Computed values

YMgInSe3 (Cmcm) by r2SCAN+rVV10 => distance to the next valence band 0.35 eV